* amorphous ternary oxide containing indium and zinc in a mole ratio of 1 to 1, O atom (bonded to 3 In and 1 Zn; 3.13 Å from the defect) at an O vacancy with one H 4.1 Å away (charge -1; as H on metal; the missing O was bonded to 2 In and 2 Zn; the metals nearest to the vacant site are Zn at 1.6 Å, In at 1.8 Å, In at 2.5 Å, In at 3.1 Å and Zn at 3.3 Å): HSE06 on r2SCAN geometries (remark: such values missed their lab check; a learned potential made the glass; metals trap two of the electrons, and in HSE06 such forms are almost never as stable as charge +1) quadrupole coupling C_Q of ¹⁷O -4.05 MHz
* a-InGaZnO (In:Ga:Zn = 4:1:1), O atom (bonded to 1 In and 2 Ga; to 2 In and 2 Ga without the defect; 3.29 Å from the defect) at an O vacancy holding one H (charge -1; as H on metal; the missing O was bonded to 3 In and 1 Zn; nearest metals In at 1.9 Å, Zn at 2.2 Å, In at 2.3 Å, In at 2.5 Å and Ga at 3.2 Å): r2SCAN (remark: not checked against measurements; a learned potential made the glass; it may ionize in a larger cell; metals trap two of the electrons, and in HSE06 such forms are almost never as stable as charge +1; without the cell's charged background, about 0.2 eV higher per unit of positive charge; with the core hole its sign may differ) initial-state O 1s binding-energy shift (relative to its element's mean in the defect-free film) -0.32 eV, initial-state O 1s binding-energy shift (relative to the same atom without the defect) -0.16 eV
* amorphous InGaZnO$_{4}$ with 6.9 OH/nm², band of the O-C stretch of CH bonded to two C and O (mixed with the C-C stretch of CH3 bonded to C; one mode per cell) at the reacting site after the step O-AlMe(OiPr)* + H2O → O-Al(OH)(OiPr)* + CH4 (earlier: AlMe2(OiPr) monomer binds at O-H and loses Me as CH4), supercell cross-section 1.2 nm²: rev-vdW-DF2 (remark: one small patch, and a learned potential made the glass; the product may have lower forms) mean length of the stretching bonds 1.469 Å
* Mg_i in amorphous Ru$_{72}$B$_{28}$, largest-void insertion with ionic relaxation, mean of the per-site values: r2SCAN (remark: a learned potential made the glass) Bader charge of Mg (at the easiest hop's saddle) 1.60 e, Bader volume of Mg (at the easiest hop's saddle) 4.9 Å³, magnetic moment of Mg (at the easiest hop's saddle) 0 μB, distance from Mg to its nearest atom (at the easiest hop's saddle) 2.38 Å
* interstitial H near the interface of HfO2/SiO2 on Si(001), 0.5 Å into the amorphous SiO2 from interface 4, the lower (001) face of Si against SiO2, bonded to 1 O at charge +1, bonded to 1 Si at charge -1, Fermi level at the VBM of Si, against H2 molecules: r2SCAN (remark: one site in one model; its depth differs with its charge; not checked against measurements) formation energy (charge +1) 0.70 eV, formation energy (charge -1) 1.03 eV
* aqueous conversion of [SnI(H2O)5]⁺ (pentagonal pyramidal, singlet) to [SnI(H2O)2]⁺ (trigonal pyramidal, singlet), mass-balanced with liquid-phase water: PBE0-D3(BJ)/SMD//B3LYP-D4 with no outer waters (remark: not checked against measurements; a structure keeps a stray imaginary mode) standard Gibbs energy change at 25 °C -14.7 kJ/mol
* bare (100)-oriented germanium surface with asymmetric dimers in a primitive (2×2) pattern, F atom (in F4W; bonded to W; F-W 1.84 Å; one of 2 alike) of the adsorbed product of the step WF5* → WF4* + F* (earlier: WF6 dissociates at its bond to F), adsorbed at an areal density of 0.78/nm²: r2SCAN on r2SCAN+rVV10 geometries (remark: the product may have lower forms; less sure, as electrons probably drifted into a level that the hole pulls down) Bader charge of F (with the core hole, counting its charge) 0.05 e, adsorbate's gain of Bader electrons with the core hole (which overstates the charge transfer) 0.68
* MoP (molybdenum phosphide) (P$\bar{6}$m2), vacancy-mediated migration of potassium, on the Mo sublattice, in a pair with one Mo vacancy: RPBE on r2SCAN geometries (remark: not checked against measurements; a structure wasn't relaxed in its final electronic state) solute-vacancy binding energy (positive if they attract) 0.44 eV
* C (carbon) (Fd$\bar{3}$m), (O$_\text{C}$–O$_\text{C}$) defect complex, charge -1, spin 1/2, about Cs symmetry, nucleus: C with 4 C at 1.53 to 1.55 Å, 2.33 Å from the atom with the most spin, mean of 2 alike: r2SCAN on HSE06 geometries net spin on the atom (in its Voronoi cell) 0.035 electrons
* hydroxylated monoclinic HfO2(001), with 7.6 bridging OH per nm², reaction O-H* + SiH2(NEt2)2 → O-SiH2(NEt2)* + HNEt2 (first ligand exchange), 1.06 nm² cell: r2SCAN+rVV10 (remark: this method missed its lab check on barriers) overall barrier (largest rise from any state to a later one, desorption included) 0.63 eV
* hafnon (hafnium silicate), (Ti$_\text{Hf}$–V$_\text{O}$) defect complex, charge +1, spin 1/2, about Cs symmetry, nucleus: Hf with 8 O at 2.11 to 2.27 Å, 3.62 Å from the atom with the most spin: HSE06 net spin on the atom (in its Voronoi cell) 0.002 electrons, net d spin on the atom (in its PAW sphere) 0.002 electrons
* Si$_{0.5}$Ge$_{0.5}$(100) slab with one Si-bound OH and one Ge-bound H per dimer, alternating between the two sides of the row, I atom (in H2ISi; bonded to Si; accepting an H bond from O) of reacted SiH2I2 (split into H2ISi (on Ge) and I (on Si)), adsorbed at an areal density of 0.82/nm²: r2SCAN on r2SCAN+rVV10 geometries (remark: one random arrangement of the alloy; other products may be lower) Bader charge of I (ground state) -0.56 e, Bader charge of I (with the core hole, counting its charge) 0.10 e, adsorbate's gain of Bader electrons with the core hole (which overstates the charge transfer) 0.39
* amorphous ternary oxide containing indium and gallium in a mole ratio of 1 to 2, O atom (bonded to 3 In and 1 Ga; 2.65 Å from the defect) at interstitial H (charge -1; as H on metal; nearest metals In at 1.8 Å, Ga at 2.3 Å, Ga at 2.5 Å, In at 3.0 Å and In at 3.1 Å): r2SCAN (remark: such values missed their lab check; a learned potential made the glass; usually not the lowest form at this charge; the sign means little, as η is near 1) quadrupole coupling C_Q of ¹⁷O -2.49 MHz, field-gradient asymmetry η 0.96
* reaction MoO2Cl2* + Si* → MoO2Cl* + SiCl* on Si-terminated Mo3Si(110) precovered with 11.8 O per nm², cell cross-section 1.35 nm^2: optB88-vdW//rev-vdW-DF2 (remark: the same calculation in rev-vdW-DF2 missed its lab check on clean surfaces' barriers; the layer has a lower arrangement that the search missed; the barrier may be too high, as the path starts above the reactants' lowest state; the surface itself rearranges; the layer rearranges into a higher form than its reference, and a lower one may exist) energy of the transition state less that on the clean surface, both relative to the gas 5.02 eV
* amorphous In-Ga-Zn oxide (In:Ga:Zn = 3:1:1), O atom (bonded to 2 In and 1 Ga at 1.81 to 2.18 Å), defect-free, quenched sample 6: r2SCAN (remark: such values missed their lab check; a learned potential made the glass) quadrupole coupling C_Q of ¹⁷O 4.82 MHz, field-gradient asymmetry η 0.45
* theta-alumina, (F$_\text{O}$–Mg$_\text{Al}$) defect complex, charge -1, spin 1/2, on the O site with 3 Al at a mean 1.83 Å and the Al site with 6 O at a mean 1.93 Å, about C1 symmetry, nucleus: Al with 6 O at 1.78 to 2.04 Å, 3.23 Å from the atom with the most spin: HSE06 (remark: this charge is never the stable one; the isotropic part lacks core polarization) isotropic ²⁷Al hyperfine coupling a 75.5 MHz, axial ²⁷Al hyperfine coupling b (A∥ = a + 2b) 2.69 MHz
* gas-phase dissociative ionization e⁻ + SeH(OSiMe3) → Se(OSiMe3)⁺ + H + 2 e⁻: r2SCAN-D4//ωB97X-D3(BJ) (remark: not checked against measurements) thermochemical threshold energy at 0 K 10.82 eV
* gaseous Cu(OH)(Me-amd), name: (N,N'-dimethylacetamidinato)(hydroxo)copper: G0W0@ωB97X-D3(BJ)//ωB97X-D3(BJ) (remark: not checked against measurements) binding energy of occupied level 25 (counted from the highest, with levels of like energy grouped) 14.8 eV, binding energy of occupied level 26 (counted from the highest, with levels of like energy grouped) 14.9 eV, binding energy of occupied level 27 (counted from the highest, with levels of like energy grouped) 15.4 eV, binding energy of occupied level 28 (counted from the highest, with levels of like energy grouped) 15.8 eV, binding energy of occupied level 29 (counted from the highest, with levels of like energy grouped) 16.4 eV, binding energy of occupied level 30 (counted from the highest, with levels of like energy grouped) 16.5 eV
* SiO$_{2}$(101) (α-cristobalite, 4.9 single silanols/nm²), band of the O-H stretch of OH bonded to Si (2 modes per cell) at the reacting site after the step Ga-O-H* + HfCl4 → Ga-O-HfCl3* + HCl (earlier: GaMe3 binds at O-H and loses Me as CH4, then H2O replaces the grafted group's Me with OH, releasing CH4 (twice)), supercell cross-section 1.6 nm²: r2SCAN+rVV10 (remark: the product may have lower forms) mean length of the stretching bonds 0.962 Å, Cartesian force constant between the bond's two atoms (along the bond) 49.7 eV/Å²
* the reaction Al(C2H5)Cl* → Al(C2H5)* + Cl* on Al-terminated Ni2Al3(10-11): harmonic transition-state theory on rev-vdW-DF2 (remark: this method missed its lab check on barriers) log10 of the forward rate constant in s⁻¹ (200 °C) 11.9, log10 of the forward rate constant in s⁻¹ (300 °C) 11.9, log10 of the forward rate constant in s⁻¹ (400 °C) 12.0, log10 of the backward rate constant in s⁻¹ (300 °C, per site at unit coverages) 8.0
* Si$_{3}$N$_{4}$ on the polar planes of Al$_{0.25}$Ga$_{0.75}$N, Si atom (bonded to 2 N at 1.81 to 1.84 Å and 2 Si at 2.25 to 2.31 Å; 1.1 Å from the defect's centre; 3.7 Å into the amorphous Si3N4 from the interface at the N face (000-1) of Al0.25Ga0.75N) at an N vacancy (charge 0; spin moment 1 μB; 3.7 Å into the amorphous Si3N4 from the interface at the N face (000-1) of Al0.25Ga0.75N) in a stack: PBEsol ΔSCF on HSE06 geometries (remark: atoms' shifts narrowly missed their lab check; one small model of the interface; the mean of any spin-split line; the carrier is trapped on other atoms nearby; the frozen core made Si's shifts 12% too large in test molecules) core-level Si 2p binding-energy shift (relative to the same atom without the defect) -1.35 eV
* amorphous ternary oxide containing indium and zinc in a mole ratio of 2 to 1, O atom (bonded to 2 In and 2 Zn; 2.94 Å from the defect) at interstitial H (charge -1; as a hydroxyl; nearest metals Zn at 2.4 Å, Zn at 2.7 Å, Zn at 2.7 Å, In at 2.8 Å and In at 2.9 Å): r2SCAN (remark: not checked against measurements; a learned potential made the glass; it may ionize in a larger cell; metals trap two of the electrons, and in HSE06 such forms are almost never as stable as charge +1; includes a lasting rearrangement of the glass; without the cell's charged background, about 0.2 eV higher per unit of positive charge; with the core hole its sign may differ) initial-state O 1s binding-energy shift (relative to its element's mean in the defect-free film) -0.07 eV, initial-state O 1s binding-energy shift (relative to the same atom without the defect) -0.33 eV
* bare Pt(111) surface, ordered monolayer of the phosphonic acid C8H19O3P (R-PO(OH)2 → RPO3H* + ½ H2, R = octyl), surface density 4.28 molecules per nm², 2 in each cell: rev-vdW-DF2 (remark: this kind of calculation missed its lab check; such tilts were far too large; includes a rearrangement of the surface) mean tilt of the tails from the surface normal 43.5 degrees
* pre-reactive complex in the gas-phase reaction of WCl$_{5}$ with Si(OSiH$_{3}$)$_{3}$ to give WCl$_{4}$ and SiCl(OSiH$_{3}$)$_{3}$, triplet; second reactant: a molecular model of an E′ centre, which is a threefold Si with an unpaired electron; surface modeled: silica: PBE0-D3(BJ)//ωB97X-D3(BJ) (remark: not checked against measurements; strong spin-orbit coupling is left out) enthalpy at 298 K relative to the separated reactants -53.3 kJ/mol